HSE06 hybrid DFT gives Co2PdNi6 [C2/m] (remark: doubtful: the cell isn't fully relaxed) a ΔH_f of -0.12 eV/atom.

MS1 predicts that NaAgGaBO4 [I-4] (remark: doubtful: it includes the strain energy of another functional's geometry) has a ΔH_f of -1.73 eV/atom.